| compound | symmetry | case | theory | remark | result |
|---|---|---|---|---|---|
| HfO2 | Pca21 | W on Hf's site, in its lowest form at each charge | HSE06 | the supercell may bias an open shell's anisotropy; it may have changed its form; not checked against measurements | (+1/0) charge transition level above the VBM at +2% biaxial strain in the (001) plane 3.459 eV |
| 4H-SiC | P63mc | Be on C's site, in its lowest form at each charge | HSE06 | the same atoms are lower as another defect; it may have changed its form; not checked against measurements | (-1/-2) charge transition level above the VBM at +2% biaxial strain in the (001) plane 2.180 eV |
| theta-alumina | - | complex of substitutional fluorine on the oxygen site and a vacant oxygen site, ground-state structure at each charge state q | HSE06 | the supercell may bias an open shell's anisotropy; a charge isn't stable at this strain; not checked against measurements | (+1/0) charge transition level above the VBM at +2% biaxial strain in the (001) plane 5.773 eV |
| low quartz (silica) | - | complex of substitutional arsenic on the silicon site and fluorine at an interstitial site, ground-state structure at each charge state q | HSE06 | the supercell may bias an open shell's anisotropy; a charge isn't stable at this strain; not checked against measurements | (+1/0) charge transition level above the VBM at +2% biaxial strain in the (001) plane -0.112 eV |
| hexagonal La2O3 | P-3m1 | Cr on La's site, in its lowest form at each charge | HSE06 | the supercell may bias an open shell's anisotropy; a charge isn't stable at this strain; not checked against measurements | (+1/0) charge transition level above the VBM at +2% biaxial strain in the (001) plane 2.771 eV |
| monoclinic gallium oxide | - | complex of substitutional titanium on the gallium site and interstitial oxygen, ground-state structure at each charge state q | HSE06 | the pair may not be bound; the supercell may bias an open shell's anisotropy; it may have changed its form; not checked against measurements | (+2/+1) charge transition level above the VBM at +2% biaxial strain in the (001) plane 0.596 eV |
| diamond cubic silicon | - | vanadium at an interstitial site, ground-state structure at each charge state q | HSE06 | the spin is unsure; a doubtful electronic state; a charge isn't stable at this strain | (+1/0) charge transition level above the VBM at +2% biaxial strain in the (001) plane 0.827 eV |